We ran rev-vdW-DF2 on Ge4SSe3 (space group Pm, #6) (-1% biaxial strain parallel to (001)) and found that its strain energy per atom is 1.581 meV per atom and its average in-plane normal stress (+ tensile, − compressive) is -1.044 GPa.
When Li2SbBiO6 (space group R3) is calculated with DFT-PBEsol, the electron effective mass m* is 0.45 mₑ.
When beta-AgLi (space group Pm-3m, #221) is calculated with DFT-PBE, the E_f is -0.23 eV atom⁻¹.
When GaAl4As5 (space group R3m) is calculated with GFN1-xTB (tight binding), the volume per atom is 22.1 Å³ per atom.
We ran DFT-PBE on Ge4S3SeTe4 (space group P3m1) (remark: doubtful: it includes the strain energy of another functional's geometry) and found that its E_f is -0.01 eV atom⁻¹.
When HfZr3Se8 (space group Pmmm, #47) is calculated with DFT-PBE, the volume per atom is 23.6 Å³ per atom.
We ran DFT-PBEsol on CsCaI2Br (space group Pmmm, #47) (-2% biaxial strain parallel to (001)) and found that its lattice parameter along the a axis is 4.381 Å, its b-axis lattice constant is 5.437 Å, its c-axis lattice parameter is 8.352 Å, its ρ is 4.230 g/cm³, its mean nearest-neighbor separation is 3.138 Å and its distance from bromine to the closest atom in its first coordination shell is 2.718 Å. As measured, CsCaI2Br (phase not stated) has a density of 3.9 g/cm³ (single crystal, Eu-doped).
When alpha-quartz SiO2 (space group P3121) (-2.4% biaxial strain in the (0001) plane) is calculated with DFT-PBEsol, the theoretical VBM–CBM gap is 5.81 eV. As measured, unstrained SiO2 (quartz, P3121) has a band gap of 9.0 eV (approximate).
When CoAg (space group P6_3/mmc, #194) is calculated with DFT-r2SCAN, the volume per atom is 14.4 Å³ per atom.
When rocksalt PbTe is calculated with DFT-PBE, the theoretical minimum vertical band gap is 0.713 eV. When it is measured, the smallest direct gap is 0.32 eV (rocksalt, 300 K, direct).
We ran DFT-r2SCAN on WAl3 (space group I4/mmm, #139) and found that its average DOS within approximately ±0.2 eV of the Fermi level is 0.592 states/eV per atom and its average Fermi velocity is 4.380 10⁵ m/s.
We ran DFT-r2SCAN on a freestanding sheet of ZrSnS2Se2 and found that its theoretical minimum vertical band gap is 0.763 eV.
When Sc2Ga2Al3N7 (space group Cm) (-2.4% biaxial strain in the (001) plane) is calculated with GLLB-SC, the theoretical minimum vertical band gap is 4.421 eV.
We ran PET-OMAD-S (machine-learned potential) on Bi4Se3 (space group R-3m, #166) and found that its bulk elastic modulus is 40 GPa.
We ran HSE06@PBE on CaPbZr2O6 (space group P4/mmm) and found that its theoretical VBM–CBM gap is 4.27 eV.
We ran r²SCAN0 on VSnO4 (space group Pnc2) and found that its theoretical VBM–CBM gap is 3.35 eV.
We ran DFT-PBEsol on ScSb2FeO6 (space group R3m, #160) and found that its net magnetic moment μ is 0.50 μB per atom.
When CaCdZnTe3 (space group P3m1, #156) is calculated with SevenNet-0+D3(BJ) (machine-learned potential), the minimum optical phonon frequency ω_min at the Γ point (imaginary modes negative) is 18.98 cm-1.
We ran MACE-MPA-0 (machine-learned potential) on SrAu5 (space group P6/mmm, #191) and found that its E_f is -0.45 eV atom⁻¹.
We ran DFT-r2SCAN on In2SbAs (space group Pmm2) (remark: doubtful: it includes the strain energy of another functional's geometry) and found that its E_f is -0.29 eV atom⁻¹.
We ran PBE+U on NaCoP2O7 (space group C2, #5) and found that its lattice parameter along the a axis is 6.605 Å, its b-axis lattice constant is 8.369 Å, its c-axis lattice parameter is 4.536 Å and its lattice angle β of the conventional cell is 99.40 degrees.
When ZrWC (space group Fmmm, #69) is calculated with DFT-PBEsol, the volume per atom is 13.0 Å³ per atom.
When WMo (space group Cmmm, #65) (uniaxially strained by +1.5% along [001]) is calculated with DFT-PBEsol (remark: without LO-TO splitting), the top zone-centre optical mode is 243 cm-1.
When MgZnTe2 (space group R3m, #160) is calculated with DFT-r2SCAN, the ρ is 4.609 g/cm³, the mean nearest-neighbor separation is 2.695 Å, the lattice parameter along the a axis is 4.434 Å, the c-axis lattice parameter is 43.80 Å and the ⟨d⟩ from the Mg site to its 4 NNs is 2.765 Å.